First-principles data

GW (G0W0@PBE) predicts that HfGe2TiO8 [C2/m, #12] ((010) biaxial strain, ε = -2%) has a theoretical Eg^dir of 3.195 eV.